Simulation summary

Crystal; Symmetry; Theory; Result
zirconium cobalt germanide (Zr₄Co₇Ge₆); #229; r²SCAN; "lowest mode Grüneisen parameter among Γ-point phonons above 50 cm⁻¹ 1.01; Grüneisen parameter γ of the highest Γ-point mode 1.76; pressure coefficient dν/dP of the highest optical mode at Γ 3.18 cm⁻¹ per GPa; highest Γ-point phonon frequency without LO–TO splitting 296 cm-1; dω/dP of the highest Raman-active mode 3.12 cm⁻¹ per GPa; bulk modulus B under hydrostatic conditions 164 GPa"
Sc3MgC; Pm-3m; r²SCAN; net magnetization 0.19 μ_B/atom
CdAl4O7; C2/c; r²SCAN; bulk modulus 140 GPa
AlAs₂Li₃Mo₂O₁₄; #2; HSE; calculated electronic band gap 4.49 eV